Computed values

Formula & Case & Method & Remark & Interstitial segregation energy with respect to bulk WSi$_{2}$ (negative if segregation is exothermic) [eV] \\
\hline
C11b-WSi$_{2}$ (112)[1$\bar{1}$0] STGB with interstitial H & most stable interstitial site, solute coverage of 1 atom per 0.82 nm² & r2SCAN & not checked against measurements & -1.10 \\